DFT results

## ordered W$_{0.5}$Mo$_{0.5}$S$_{1.5}$Se$_{0.5}$ in C2/m
SCAN+rVV10 results
calculated smallest direct gap: 1.580 eV

## ordered Hf$_{0.5}$Ti$_{0.5}$SiO$_4$ in Immm, $\mathrm{Si_{Ti}}$ (q = 0) defect, 48-atom cell
HSE06 results
calculated widest gap near the Fermi level: 3.119 eV
calculated gap between filled and empty levels: 3.119 eV

## monoclinic NbTe$_2$ in C2/m, $\mathrm{Mg_{Nb}}$ defect (site 2 of 2), 1 in 9
vdW-DF2 results
remark: doubtful: it includes the strain energy of another functional's geometry
substitution energy: 0.16 eV

## NiPtHf$_2$Si$_2$ in R3m, $\mathrm{Ag_{Pt}}$ defect, 1 in 4
r2SCAN results
lattice constant a: 4.188 Å
lattice constant c: 20.57 Å
mean distance from the doped site to its 8 nearest neighbours: 2.639 Å
change in volume per atom: 0.333 %

## Ti in C2/m, Sc substituting for Ti (site 1 of 2), 1 in 36
r2SCAN results
substitution energy: 0.37 eV

## Ag$_2$BaSiSe$_2$Te$_2$ in Fmm2, (110) slab, 14.5 Å film
r2SCAN results
electron affinity: 3.85 eV

## WTe$_2$, 2D sheet
r2SCAN results
lattice constant a: 3.561 Å
mean distance to the nearest neighbour: 2.729 Å
height between the outermost atoms: 3.588 Å
mean distance from W to its 6 nearest neighbours: 2.729 Å

## SrHfB2C2 in No. 164, (11-20)-oriented surface, 5.9 Å thick layer
r2SCAN results
density of states within about 0.2 eV of the Fermi level: 0.341 states/eV per atom

## BaN$_6$ in P2$_1$/m, $\mathrm{Sr_{Ba}}$ defect, 1 in 4
MACE-MPA-0 (machine-learned potential) results
substitution energy: 0.09 eV

## TaHfS2TeSe, isolated sheet
r2SCAN results
work function: 4.87 eV

## CuMgAs in P6$_3$mc
PBEsol results
elastic constant C44: 40.35 GPa
Poisson's ratio (Hill average): 0.337
longitudinal speed of sound in a polycrystal: 4.806 km/s
transverse speed of sound in a polycrystal: 2.384 km/s
elastic Debye temperature: 315.3 K

## Zr8Au in I4/mmm, (100) surface, 9.5 Å film
r2SCAN results
surface energy: 1.81 J/m²